First-principles data

Crystal & Symmetry & System & Functional & Remark & Result \\
\hline
Hg$_3$As$_2$I$_2$ & #12 & at 1 GPa & rVV10 & - & volume 32 Å^3/atom \\
In$_3$Co$_2$Zr$_3$ & #189 & - & MACE-MPA-0 (machine-learned potential) & - & wavenumber of the lowest-lying optical phonon at the Brillouin zone centre (negative if imaginary) 73.56 1/cm \\
Ca$_2$SiTe$_4$ & #121 & - & LDA & - & formation enthalpy -0.8 eV/atom \\
delta-TaNO & - & -4.5% biaxial strain in the (001) plane, other dimensions held & r2SCAN & - & mean NN distance 1.919 Å; min. O–1NN distance 1.899 Å; largest O–ligand distance in the first coordination shell 1.899 Å \\
CaPd2GeSi & I4mm & - & r2SCAN & - & volume 18 Å^3/atom \\
FeCaSrBaS$_6$ & #216 & - & r2SCAN & - & average DOS within approximately ±0.2 eV of the Fermi level 0.479 states/eV per atom; spin polarisation near the Fermi level -30.30 %; maximum spin magnetic moment on a single atom 2.607 Bohr magnetons \\
Ca$_2$BaSeO$_6$ & #148 & +1% biaxial strain in the (0001) plane & r2SCAN & - & calculated direct band gap 3.456 eV \\
BeZnSTe & R3m & -0.8% uniaxial strain along [0001] & r2SCAN & - & a-axis lattice constant 3.914 Å; c-axis length 19.25 Å; ρ 4.567 g/cm3; mean NN distance 2.337 Å; min. Te–1NN distance 2.418 Å; largest Te–ligand distance in the first coordination shell 2.532 Å \\
Ga$_4$InP$_2$As$_3$ & #160 & -1.2% biaxial strain in the (0001) plane & MACE-MPA-0 (machine-learned potential) & - & volume 23 Å^3/atom \\
Fe$_3$WSi$_2$ & #123 & +1.5% uniaxial strain along [100] & HSE12 & - & wavenumber of the lowest-lying optical phonon at the Brillouin zone centre (negative if imaginary) 103.3 1/cm \\
Hf$_2$SiS$_6$ & #162 & - & rev-vdW-DF2 & - & volume 21 Å^3/atom \\
RbKS & P42/mmc & - & WC & doubtful: it includes the strain energy of another functional's geometry & formation enthalpy -1.1 eV/atom \\